We ran Boltzmann equation in r2SCAN+U on olivine LiCoAsO4 and found that its wave-like tunneling fraction of the lattice thermal conductivity at room temperature from the Boltzmann transport equation with r2SCAN+U is 21.84 % and its mean relative phonon linewidth at room temperature (BTE, r2SCAN+U) is 6.83 %.

When PdCrSbO6 (No. 102) is calculated with Boltzmann equation in r2SCAN+U, the wave-like tunneling fraction of the lattice thermal conductivity at room temperature from the Boltzmann transport equation with r2SCAN+U is 1.43 % and the mean relative phonon linewidth at room temperature (BTE, r2SCAN+U) is 0.62 %.

We ran Boltzmann equation in r2SCAN+U on beta-CuB4O7 and found that its wave-like tunneling fraction of the lattice thermal conductivity at room temperature from the Boltzmann transport equation with r2SCAN+U is 1.87 % and its mean relative phonon linewidth at room temperature (BTE, r2SCAN+U) is 0.60 %.

When AuCrO4 (No. 2) is calculated with Boltzmann equation in r2SCAN+U, the wave-like tunneling fraction of the lattice thermal conductivity at room temperature from the Boltzmann transport equation with r2SCAN+U is 1.78 % and the mean relative phonon linewidth at room temperature (r2SCAN+U) is 1.5 %.

When trirutile Cr2WO6 is calculated with Boltzmann equation in r2SCAN+U, the wave-like tunneling fraction of the lattice thermal conductivity at room temperature from the Boltzmann transport equation with r2SCAN+U is 1.00 % and the mean relative phonon linewidth at room temperature (BTE, r2SCAN+U) is 0.80 %.

When Ni15Ti4O24 (P-3m1) is calculated with Boltzmann equation in r2SCAN+U, the wave-like tunneling fraction of the lattice thermal conductivity at room temperature from the Boltzmann transport equation with r2SCAN+U is 4.93 % and the mean relative phonon linewidth at room temperature (BTE, r2SCAN+U) is 1.36 %.

When cuprorivaite (CaCuSi4O10) is calculated with Boltzmann equation in r2SCAN+U, the wave-like tunneling fraction of the lattice thermal conductivity at room temperature from the Boltzmann transport equation with r2SCAN+U is 41.25 % and the mean relative phonon linewidth at room temperature (BTE, r2SCAN+U) is 4.80 %.

We ran Boltzmann equation in r2SCAN+U on BaSr3Mn4O12 (No. 187) and found that its wave-like tunneling fraction of the lattice thermal conductivity at room temperature from the Boltzmann transport equation with r2SCAN+U is 17.84 % and its mean relative phonon linewidth at room temperature (BTE, r2SCAN+U) is 2.43 %.

We ran Boltzmann equation in r2SCAN+U on tetragonal perovskite PbVO3 and found that its wave-like tunneling fraction of the lattice thermal conductivity at room temperature from the Boltzmann transport equation with r2SCAN+U is 1.51 % and its mean relative phonon linewidth at room temperature (r2SCAN+U) is 1.8 %.

We ran Boltzmann equation in r2SCAN+U on ZnFeSn2O6 (P1) and found that its wave-like tunneling fraction of the lattice thermal conductivity at room temperature from the Boltzmann transport equation with r2SCAN+U is 4.64 % and its mean relative phonon linewidth at room temperature (r2SCAN+U) is 2.2 %.

When double perovskite Ca2NiWO6 is calculated with Boltzmann equation in r2SCAN+U, the wave-like tunneling fraction of the lattice thermal conductivity at room temperature from the Boltzmann transport equation with r2SCAN+U is 9.39 % and the mean relative phonon linewidth at room temperature (r2SCAN+U) is 2.1 %.

We ran Boltzmann equation in r2SCAN+U on BaGd2NiO5 (No. 71) and found that its wave-like tunneling fraction of the lattice thermal conductivity at room temperature from the Boltzmann transport equation with r2SCAN+U is 14.00 % and its mean relative phonon linewidth at room temperature (BTE, r2SCAN+U) is 5.30 %.